Simulation summary

amorphous phase of InGaZnO4 (270 K/ps quench), Zn atom (bonded to 4 O at 1.91 to 2.11 Å), undefected host, quenched structure no. 5
functional: HSE06 on r²SCAN geometries
remark: such values missed their lab check; a learned potential made the glass
nuclear quadrupole coupling constant C_Q of ⁶⁷Zn: 24.6 MHz

unsupported 8-cation-layer ZrO2 (100) slab cleaved from the tetragonal P42/nmc phase, top and bottom surfaces each with 3 H2O added per 37 Å², Miller indices of the 3.6 × 3.6 × 5.2 Å cell
functional: r²SCAN on r²SCAN+rVV10 geometries
remark: not checked against measurements
relative energy ΔE taking the bulk m-phase (P21/c) and isolated H2O at 0 K as zero: 24.2 meV per cation
relative energy of the parent bulk polymorph, referenced to bulk monoclinic P21/c: 79.8 meV per cation

methylated amorphous SiO2 with 2.8 Si-CH3/nm² and 1.4 OH/nm² (model of SiOCH), reaction O-H* + Ru(EtCp)2 → O-Ru(EtCp)* + EtCpH (Ru(EtCp)2 = bis(ethylcyclopentadienyl)ruthenium) at a full inhibitor layer of 1,3-dimethylimidazol-2-ylidene (bound by IMe + H* → C5H9N2*; 0.7 per nm²), 1.45 nm² surface unit cell, gas-phase pressure of 10 Pa
functional: transition-state theory on r²SCAN+rVV10
remark: not checked against measurements; one patch of a glass that a learned potential made; the slab may have a lower form; with estimated vibrations
Arrhenius activation energy of the reaction from the adsorbed state at 250 °C: 2.15 eV
log10 of the first-order pre-exponential factor for reaction of the adsorbed species in s⁻¹ at 250 °C: 13.2
lg(k/s⁻¹) for the reaction starting from the adsorbed state, 250 °C: -7.5
log10 of the back-reaction rate constant in s⁻¹ at 250 °C: 6.3
Arrhenius-form activation energy for release of the gaseous product from the surface at 250 °C: 1.54 eV
log10(ν_des / s⁻¹) of the gaseous product at 250 °C: 19.2

HCHO* → HCO* + H* on Mo(321)
functional: harmonic transition-state theory on RPBE//rev-vdW-DF2
base-10 logarithm of the forward reaction rate constant in s⁻¹ at 200 °C: 8.9
base-10 logarithm of the forward reaction rate constant in s⁻¹ at 300 °C: 9.7
base-10 logarithm of the forward reaction rate constant in s⁻¹ at 400 °C: 10.2
base-10 logarithm of the per-site reverse rate constant in s⁻¹ at 300 °C and unit coverages: 5.0
log10 of the reaction probability per incident gas molecule at 300 °C: 0.0

bare W(110) slab, Mo(CO)6 adsorbed on a full inhibitor layer of butyltrihydroxysilane (bound by Si(nBu)(OH)3 → SiC4H11O3* + ½ H2; 5.4 per nm²), 1.48 nm² of surface per supercell
functional: rev-vdW-DF2//r²SCAN+rVV10
remark: not checked against measurements
energy change on adsorption of the intact molecule (negative if bound): -0.35 eV

amorphous indium gallium zinc oxide with an atomic ratio of In:Ga:Zn = 1:1:2, O atom (of a hydroxyl; neighbours Zn at 1.97 Å (which has 4 O), Zn at 2.05 Å (4 O), In at 2.31 Å (5 O); H at 0.986 Å; 0.99 Å from the defect) at interstitial H (charge -1; as a hydroxyl; nearest metals Zn at 2.4 Å, Zn at 2.4 Å, Zn at 2.5 Å, Ga at 2.8 Å and In at 3.0 Å)
functional: r²SCAN ΔSCF
remark: a learned potential made the glass; it may ionize in a larger cell; metals trap two of the electrons, and in HSE06 such forms are almost never as stable as charge +1; without the cell's charged background, about 0.2 eV higher per unit of positive charge
core-electron binding energy shift ΔCEBE of O 1s from the O mean in the defect-free film: 1.00 eV

F occupying the oxygen site in amorphous 1:1:4 In-Ga-Zn oxide, O site coordinated by one Ga (1.84 Å), two Zn (1.99, 2.25 Å) and one In (2.18 Å) in the pristine host, Fermi level at CBM, relative to ½F2 and ½O2
functional: DD-PBE0
remark: a learned potential made the glass; not checked against measurements; one site in one model
formation energy at charge +1: -0.13 eV
formation energy at charge -1: -0.13 eV

a shorted capacitor of wurtzite AlN (0001) between Pt(110) electrodes, 8 cation planes thick, fcc Pt strained to fit the film, abrupt single-domain model, at the interface that the polarization points toward
functional: r²SCAN+rVV10
remark: not checked against measurements; an electrode reconstructed
interlayer spacing between the last cation layer of the film and the first electrode layer: 2.38 Å
rumpling of the electrode's first atomic plane: 0.14 Å
net charge of the nearer electrode half by Bader partitioning, normalised to interface area: -6.54 e/nm²
Bader atomic charge averaged over the film's outermost N atoms: -2.37 e
maximum height of the film's N atoms above its outermost cation plane: -0.54 Å

4H-SiC (P63mc), Cl on C's site next to interstitial N, 4H polytype, charge 0, Cs symmetry, local vibrational mode: the only one found about its light atoms
functional: DFT-r2SCAN
mode kinetic energy fraction on the defect N: 0.72
fractional contribution of a nearby carbon atom to the kinetic energy of the mode (greater of 2 such contributions): 0.07
kinetic energy fraction of the mode localized on a Si neighbor at 1.69 Å from the defect N: 0.06
fraction of the mode's kinetic energy on a nearby C atom (smaller contribution of 2 such atoms): 0.06
kinetic energy fraction of the mode localized on a Si neighbor at 1.70 Å from the defect N: 0.06
vibration angle of the defect's N atom with respect to the c-axis: 90 degrees

cyclo[CH2CH2CHCHCH] adsorbed on Co(0001)
functional: RPBE//rev-vdW-DF2
remark: the same calculation in rev-vdW-DF2 missed its lab check
formation energy w.r.t. CH4(g) + H2(g): 6.12 eV

HfZrO4 (Pc), Al on Zr's site next to Al on Zr's site, polar orthorhombic phase, Hf and Zr in alternate (001) planes, charge -2, atom: Al with 6 O at 1.90 to 2.15 Å, part of the defect
functional: DFT-r2SCAN
ground-state partial charge on aluminum from Bader analysis: 2.52 e

Si(OH)2F–OSiH3 + H3O⁺(aq) (Si–O acid hydrolysis, SiO2 cluster model), 1 further explicit water, etchant at 1 mol/L, associative path
functional: ωB97M-V/SMD//B3LYP-D4
remark: this method missed its lab check; with so few waters the separated reactants lie too high, so the etchant seems too reactive
G(reactant complex) − G(separated reactants) at 25 °C: 27.3 kJ/mol
free energy of the adduct intermediate relative to the isolated reactants at 25 °C: 76.1 kJ/mol
G(product complex) − G(separated reactants) at 25 °C: 51.6 kJ/mol

interstitial H in amorphous In-Ga-Zn oxide (In:Ga:Zn = 3:1:1), charge +1, as a hydroxyl whose O is bonded to Ga at 1.99 Å, In at 2.21 Å, In at 2.51 Å, with the next O 1.97 Å from H
functional: DFT-r2SCAN
remark: a learned potential made the glass; this method's wavenumbers just missed their lab check
harmonic O-H stretching frequency: 3408 cm-1
d_O-H: 0.982 Å
Bader charge of H: 0.61 e

alpha-TeO2 (P41212), As on Te's site, in the growth that favours it most, with chemical potentials relative to the elements of -1.24 eV for As and -0.61 eV for Te
functional: r²SCAN with HSE06 band edges
remark: not checked against measurements
E_form at the VBM (q = +1): -0.13 eV
E_form at the VBM (q = -1): 2.65 eV
defect formation energy with EF halfway between the VBM and CBM: 0.57 eV

CH3C(CH2)(CH3)NH2/Ni(111)
functional: rev-vdW-DF2
adsorbate net charge from Bader charge analysis: -0.15 e
work function change upon adsorption at one adsorbate per 0.85 nm²: -1.45 eV
maximum harmonic vibrational wavenumber of the adsorbate: 3375 cm-1

GaAs (F-43m), in shear on (001) along [100], other stresses relaxed
functional: DFT-PBEsol
shear force per unit deformed area at 21% shear strain: 9.51 GPa
shear force per unit deformed area at 24.5% shear strain: 10.0 GPa
shear force per unit deformed area at 26.4% shear strain: 10.1 GPa
shear force per unit deformed area at 28% shear strain: 10.0 GPa
shear force per unit deformed area at 29.8% shear strain: 9.71 GPa
shear force per unit deformed area at 31.5% shear strain: 8.86 GPa